Simulation summary

Task: estimate the r2SCAN meta-GGA result for Ba5AuZn4 [P4/mmm].
Answer: interband part of Im ε(ω) at a photon energy of 3 eV 3.2 and interband part of Im ε(ω) at a photon energy of 5 eV 3.2

Task: estimate the r²SCAN shifted to the HSE06 gap result for NaGd(SO4)2 [P21/m].
Answer: refractive index nb at 589 nm 1.58, refractive index for 589 nm light polarised at an angle of 34° to the a-axis 1.58 and refractive index at 589 nm at 41° to the c axis 1.63

Q: What does r2SCAN meta-GGA give for Ho5Pt3 [P63/mcm]?
A: The E_f is -1.13 eV atom⁻¹.

Q: What does r2SCAN meta-GGA give for ZrCu6Zn6 [Immm]?
A: The g(EF) is 0.44 per eV per atom.

Task: estimate the r²SCAN+rVV10 result for PaBr4 [I41/amd].
Answer: magnitude of the Pa spin magnetic moment with spin-orbit coupling 0.88 μ_B

Q: What does r²SCAN+U give for Y4NiMn3O12 [P-1]?
A: The V/N is 11.1 Å3/atom.

Task: estimate the r²SCAN shifted to the HSE06 gap result for BaYIO6 [P312].
Answer: direct absorption edge (α = 1 μm⁻¹) 5.02 eV, calculated onset–gap separation (E_onset − E_gap) 0.84 eV, direct absorption edge (α = 10 μm⁻¹) 5.40 eV, optical absorption coefficient for vertical transitions at a wavelength of 589 nm 0.00 per μm and theoretical maximum power conversion efficiency of a 0.5 μm thick solar cell from direct absorption 0.0 %

Q: What does r2SCAN meta-GGA give for La3Ag4Ga4 [Immm]?
A: The interband part of Im ε(ω) at a photon energy of 0.5 eV is 91, the interband part of Im ε(ω) at a photon energy of 0.75 eV is 44, the interband part of Im ε(ω) at a photon energy of 1 eV is 29, the interband part of Im ε(ω) at a photon energy of 1.25 eV is 20, the interband part of Im ε(ω) at a photon energy of 1.5 eV is 14 and the interband part of Im ε(ω) at a photon energy of 2 eV is 13.